Simulation summary

DFT (r2SCAN) run on amorphous InGaZnO4 (a-InGaZnO4), O atom (bonded to 1 In, 1 Ga and 1 Zn; 3.12 Å from the defect) at an O vacancy (charge 0; the missing O was bonded to 1 In and 3 Zn; nearest metals In at 1.6 Å, Zn at 1.8 Å, Zn at 2.2 Å, Zn at 2.6 Å and In at 3.2 Å) (remark: such values missed their lab check; a learned potential made the glass) finished: quadrupole coupling C_Q of ¹⁷O = 4.70 MHz, field-gradient asymmetry η = 0.66
LAK on r2SCAN geometries run on amorphous In-Ga oxide (In:Ga = 1:5), O atom (bonded to 3 Ga; 3.11 Å from the defect) at an O vacancy (charge 0; the missing O was bonded to 3 Ga; nearest metals Ga at 1.5 Å, Ga at 1.6 Å, Ga at 2.2 Å, Ga at 3.5 Å and Ga at 3.9 Å) (remark: such values missed their lab check; a learned potential made the glass) finished: quadrupole coupling C_Q of ¹⁷O = -4.51 MHz